First-principles data

Q: What does DFT (r2SCAN) give for PbIn4P4Se [R3m] (remark: without LO-TO splitting)?
A: The ω_max(Γ) is 311 1/cm.